With PBEsol, we obtain for TiSiO4 (space group I4_1md) (+1.5% biaxial strain in the (100) plane, other dimensions held) a theoretical smallest direct gap of 1.437 eV.